- P42/nmc-phase HfO2 whose cation sites are 3.12% Be and whose O sites are 1.56% vacant, the vacancies compensating the dopant, in-plane lattice fixed to the polar phase's (111) plane at 0% biaxial strain, most stable orientation of this phase, one Hf31BeO63 special quasirandom structure: r2SCAN+rVV10 (remark: the tetragonal cell is distorted, and is tetragonal only on average) effective coordination number around Be 3.8, mean bond distance of Be to its bonded neighbours 1.660 Å, effective coordination number around Hf 6.5, mean bond distance of Hf to its bonded neighbours 2.128 Å, effective coordination number around O 3.2, mean bond distance of O to its bonded neighbours 2.104 Å
- B33 HfPt in Cmcm, r²SCAN meta-GGA geometry, axes labelled b, c, a from longest to shortest: r2SCAN + Boltzmann transport with a constant mean free path (remark: not checked against measurements; the lattice has imaginary phonons at 295 K in one or more functionals) orbital MR (B ⊥ I, Bλ = 100 T nm, three-axis average) 1.4 %, orbital MR (B ⊥ I, Bλ = 1000 T nm, three-axis average) 38 %, relative resistivity change from orbital motion in a longitudinal magnetic field, averaged over three axes at Bℓ = 100 T nm 0.67 %, relative resistivity change from orbital motion in a longitudinal magnetic field, averaged over three axes at Bℓ = 1000 T nm 14 %
- bare Si(100), with buckled dimers (p(2×2)), Cl atom (in ClH2Si; bonded to Si) of reacted SiH2Cl2 (split into ClH2Si (on Si) and Cl (on Si)), coverage 0.85 per nm²: PBEsol ΔSCF on r2SCAN+rVV10 geometries (remark: its lab check passed, but had no case like this; other products may be lower) Cl 2p3/2 core-electron binding energy (CEBE) from the adsorbate-free substrate's vacuum level on a scale anchored to one measured line 204.55 eV
- gas-phase dissociative ionization e⁻ + MoCl3(OiPr) → MoCl3⁺ + OiPr + 2 e⁻: PBE0-D3(BJ)//ωB97X-D3(BJ) (remark: not checked against measurements) 0 K thermochemical threshold energy 12.31 eV
- unsupported (101) nanosheet comprising 8 cationic layers of orthorhombic Pca21-ZrO2, 37 Å² surface cell with 3 O chemisorbed on each side in a peroxide configuration, polar along [001]: r2SCAN+rVV10 (remark: not checked against measurements; the k-mesh can miss a band edge) IE (positive polar face) 5.30 eV, ionization energy of the negative polar surface 7.25 eV, P+ surface electron affinity 3.58 eV, Eea (negatively polarised face) 5.53 eV, calculated bandgap (counting any surface states) 1.7 eV
- La-substituted wurtzite AlN (33.3% cation-site substitution), (0001) film, εxx = εyy = +1%, single SQS cell (Al32La16N48): r2SCAN+rVV10 Bader charge of Al (average) 2.47 e, Bader charge of La (average) 1.80 e, Bader charge of N (average) -2.25 e
- Ca3Hg2 in P4/mbm, cell and coordinates from the r²SCAN meta-GGA: HSE06 + Boltzmann transport with a constant mean free path (remark: not checked against measurements) orbital MR (B ⊥ I, Bλ = 100 T nm, three-axis average) 4.9 %, orbital MR (B ⊥ I, Bλ = 1000 T nm, three-axis average) 66 %, relative resistivity change from orbital motion in a longitudinal magnetic field, averaged over three axes at Bℓ = 100 T nm 2.0 %, relative resistivity change from orbital motion in a longitudinal magnetic field, averaged over three axes at Bℓ = 1000 T nm 23 %
- Pt in Fm-3m, intrinsic-type stacking fault on the (111) plane, 2% biaxial compressive strain in the plane: DFT (r2SCAN) (remark: rough) expansion normal to the fault plane 0.08 Å
- unsupported (001) nanosheet comprising 6 cationic layers of orthorhombic Pca21-HfO2, polar axis ∥ c, per 1×2 cell of 52 Å²: 2 OH⁻ on the positive face, 2 H⁺ on the negative face, 2 Sm-for-Hf substitutions, 1 O vacancy, with Sm in the surface cation layer at the positive end of the polarization: r2SCAN+rVV10 (remark: this method missed its lab check; includes a lasting rearrangement of the host; the doped film is only metastable with the dopants in the middle) segregation energy from the film's middle (negative if favorable) -0.511 eV per Sm
- low-density non-crystalline InGaZnO4 (mass density 5.53 g/cm³), O atom (bonded to 1 In and 2 Ga at 1.80 to 2.25 Å), defect-free quenched configuration #1: r2SCAN with semicore states (remark: such values missed their lab check; a learned potential made the glass) oxygen-17 quadrupolar coupling C_Q 4.81 MHz
- monoclinic Hf0.5Zr0.5O2 (P21/c) with uncompensated O vacancies on 3.12% of O sites, in-plane lattice fixed to the polar phase's (111) plane at +2% biaxial strain, most stable orientation of this phase, one Hf16Zr16O62 special quasirandom structure: DFT (LDA) (remark: not checked against measurements) calculated bandgap (counting any defect levels) 1.0 eV
- the asymmetric 75° grain boundary (1 -4 2)/(-1 0 6) in L10 TiAl: RPBE (remark: not checked against measurements; sensitive to the k-points) grain-boundary energy γGB 1.16 J m-2
- gaseous GeH2(PMe3), name: dihydrido(trimethylphosphine)germanium: ωB97M-V//ωB97X-D3(BJ) germanium 4p content of the orbital vacated by vertical electron removal 58 %, germanium 4s content of the orbital vacated by vertical electron removal 22 %, hydrogen 1s content of the orbital vacated by vertical electron removal 11 %, r.m.s. radius of the orbital that loses an electron on vertical ionisation 1.8 Å
- Ti–N bond scission by H2SO4(aq) in the Ti(OH)3-NHTi(OH)3 cluster model of an oxidized Ti nitride surface, extra explicit H2O: 3, etchant: 1 mol/L, preassociated, pathway: metal binds incoming ligand first: ωB97M-V/SMD//B3LYP-D4 (remark: this method missed its lab check; no saddle was found, so a constrained structure stands in for it; includes the metal's uptake of water; the metal may hold too few waters; forms with a further bridge, which can be much lower, were left out) free energy of the third transition state (Ti-N bond breaking) with respect to the isolated reactants at 25 °C -55.4 kJ/mol
- free-standing puckered SnSe ML with Zn at one Sn site: dielectric-dependent range-separated hybrid r2SCAN (remark: one charge is never the lowest in HSE06 (negative U); such values missed their lab check) double acceptor level (1-/2-) above Ev 1.87 eV, double acceptor level (1-/2-) below Ec 0.32 eV, defect level ε(-1/-2) with respect to the vacuum level -3.21 eV
- gaseous AlMe3(PMe3), name: trimethyl(trimethylphosphine)aluminium: ωB97X-D3(BJ) q_Hirshfeld(Al) 0.37 e, Hirshfeld charge on each CH3 ligand -0.24 e, Hirshfeld charge on the trimethylphosphine ligand 0.37 e
- B2 adsorbed on Si-terminated CoSi2(111): r2SCAN+rVV10//rev-vdW-DF2 (remark: the same calculation in rev-vdW-DF2 missed its lab check) formation energy relative to BH3(g) and H2(g) -1.46 eV
- reaction AlH2(iPr-amd)* → AlH2* + iPr-amd* on Al/Ni-terminated NiAl(110), iPr-amd: N,N'-diisopropylacetamidinate: RPBE//rev-vdW-DF2 (remark: this method puts whole depositions too far uphill) reaction energy E_rxn, non-interacting separate adsorbates 1.48 eV
- free-standing (100) slab of tetragonal (P42/nmc) HfO2 with 8 cation layers, indexing cell 3.6 Å × 3.6 Å × 5.2 Å, HCl uptake of 1 per 37 Å² per side: one-shot HSE06 on r2SCAN+rVV10 orbitals and geometries (remark: not checked against measurements; sensitive to the arrangement of H; the k-mesh can miss a band edge) ionization energy averaged over both surfaces 8.73 eV, EA (average of both surfaces) 2.72 eV, calculated bandgap (counting any surface states) 6.0 eV
- ring opening of adsorbed cyclo[C(C)CCHCHCH] to adsorbed CCHCHCHCC on the mixed Al/Sc-terminated Al3Sc(111) surface: rev-vdW-DF2 (remark: this method missed its lab check) intrinsic activation energy of the surface step, from the adsorbed reactant 0.74 eV
- SiO2(0001) (α-quartz) with a surface hydroxyl density of 9.7 nm⁻² in the form of geminal silanols, etch step (*O)2Si(OH)2 + HF(g) + H2O(g) → (*O)2SiF(OH) + H2O(g) + H2O(g) (HF replacing OH, with H2O as the proton's relay), 1.44 nm^2 surface supercell: transition-state theory on HSE06-D3(BJ)//r2SCAN+rVV10 (remark: r2SCAN+rVV10 missed its lab check on barriers; the products lie above the transition state) log10 of the surface reaction rate constant in s⁻¹ at 25 °C, from the adsorbed state -2.5, log10 of the surface reaction rate constant in s⁻¹ at 250 °C, from the adsorbed state 3.2, log10 of the surface reaction rate constant in s⁻¹ at 600 °C, from the adsorbed state 6.2
- amorphous Al2O3 surface with an OH density of 7.2 nm⁻², reaction SiMe2Cl2 → SiMe2Cl* + Cl* (SiMe2Cl2 = dichlorodimethylsilane), simulation cell cross-section 1.11 nm²: optB88-vdW//r2SCAN+rVV10 (remark: r2SCAN+rVV10 missed its lab check on barriers; a lower path may exist; one patch of a glass that a learned potential made; the slab has a lower form) surface reaction barrier starting from the adsorbed state 1.22 eV, transition-state energy relative to the separated reactants 0.23 eV
- amorphous In-Ga-Zn oxide (In:Ga:Zn = 5:1:6), Zn atom (with a share of the trapped electrons; neighbours O at 1.92, 2.03 and 2.11 Å; nearest metal In at 2.56 Å; 1.76 Å from the defect) at an O vacancy holding one H (charge -1; as H on metal; the missing O was bonded to 2 In and 2 Zn; nearest metals Zn at 1.8 Å, In at 2.0 Å, Zn at 2.3 Å, In at 2.7 Å and In at 3.7 Å): HSE06 ΔSCF on r2SCAN geometries (remark: not checked against measurements; a learned potential made the glass; it may ionize in a larger cell; metals trap two of the electrons, and in HSE06 such forms are almost never as stable as charge +1; without the cell's charged background, about 0.2 eV higher per unit of positive charge) Zn 2p binding energy relative to the average for zinc in the defect-free film -0.28 eV
- zinc blende BAs, O interstitial defect (O_i), uncharged: r2SCAN + T-matrix and Boltzmann transport (remark: this method missed its lab check; rough, as an atom is too loosely held to be harmonic) phonon thermal conductivity at 300 K and a defect density of 1 × 10¹⁷ cm⁻³ 1440 W/m-K, lattice component of the thermal conductivity at 300 K with 1 × 10¹⁸ defects per cm³ 1300 W/m-K, κ_lat(300 K) at a defect concentration of 1×10¹⁹ cm⁻³ 719 W/m-K, κ_latt(300 K) at a defect concentration of 1×10²⁰ cm⁻³ 213 W/m-K, phononic thermal conductivity at 300 K with 1 × 10²¹ defects per cubic centimetre 76.8 W/m-K
- C at the coincidence interface of Cu(111) with C-terminated 3C-SiC(-1-1-1), one solute per 0.72 nm² of interface, lattice-matched at 13:9 surface cells with a 13.9° twist, mismatch strain of -1.4% and -1.4% taken up by SiC: DFT (r2SCAN) (remark: not checked against measurements; an idealized interface, with no sites tried inside the SiC) interstitial-solute segregation energy to the Cu fracture surface from bulk copper (negative for favorable segregation) -0.30 eV
- reaction SiC* → C* + Si* on Co/Si-terminated CoSi(100): rev-vdW-DF2 (remark: not checked against measurements; the surface itself rearranges) reaction energy E_rxn, non-interacting separate adsorbates 0.63 eV
- yttrium and molybdenum co-doped ZrO2, monoclinic P21/c polymorph, 12.5% and 6.25% of cation sites respectively, σ = 0, single SQS configuration, Zr26Y4Mo2O64: DFT (r2SCAN) (remark: not checked against measurements) one third of the trace of the optical dielectric tensor 4.96
- 4H-SiC in P63mc, interstitial C next to interstitial N, 4H polytype, charge -1, C1 symmetry, local vibrational mode: the highest of 7, shared by the defect's N and C: DFT (r2SCAN) tilt of the defect N atom's oscillation direction away from the c-axis 75 deg
- beta-Si3N4 in P6_3/m, P-H pair (P_Si–H_i), charge +1, spin 1/2, about C1 symmetry, nucleus: Si with 4 N at 1.73 to 1.74 Å, 2.66 Å from the atom with the most spin: hybrid DFT (HSE06) (remark: this charge is never the stable one; the isotropic part lacks core polarization) isotropic ²⁹Si hyperfine parameter A_iso -2.73 MHz, ²⁹Si anisotropic hyperfine parameter b (with A∥ = a + 2b) -0.50 MHz
- reaction MoH2Cp2* → MoHCp2* + H* on Mo(110) precovered with 1.1 (Cp) per nm², cell cross-section 1.75 nm^2: harmonic transition-state theory on rev-vdW-DF2 (remark: this method missed its lab check on clean surfaces' barriers; it may split as it lands; the barrier may be far too high, as the path may not begin at the reactant's lowest pose; only an estimate, as no saddle converged; may be too fast, as any rise to the separated fragments isn't counted) lg(k_fwd/s⁻¹) at 200 °C 9.8, lg(k_fwd/s⁻¹) at 300 °C 10.5, lg(k_fwd/s⁻¹) at 400 °C 11.0
- gas-phase ion-pair formation e⁻ + Rh(MeCp)(cod) → Rh(cod)⁺ + MeCp⁻ + e⁻, cod: 1,5-cyclooctadiene: PBE0-D3(BJ)//ωB97X-D3(BJ) (remark: not checked against measurements) 0 K thermochemical threshold energy 8.20 eV
- ordered Hf0.5Zr0.5O2 in Pc, Si dopant on a Hf site (Si_Hf), polar orthorhombic phase, Hf and Zr in alternate (001) planes, charge +1, spin 1/2, about C1 symmetry, nucleus: Zr with 7 O at 2.03 to 2.27 Å, 3.73 Å from the atom with the most spin: DD-PBE0 on HSE06 geometries (remark: the isotropic part is numerically unsure by about 3 MHz; the isotropic part lacks core polarization) ⁹¹Zr isotropic hyperfine coupling constant 2.10 MHz